PET-MAD-S 1.6 (machine-learned potential) gives As<sub>2</sub>Sb<sub>2</sub>TeSe<sub>2</sub> [Pm] (remark: doubtful: it includes the strain energy of another functional's geometry) an energy of mixing from As2Sb2Te3 and As2Sb2Se3 in the R-3m structure of 10.71 meV/atom.

rVV10 gives As<sub>2</sub>Sb<sub>2</sub>Te<sub>2</sub>Se [P2<sub>1</sub>/m] an energy of mixing from As2Sb2Te3 and As2Sb2Se3 in the R-3m structure of 13.73 meV/atom.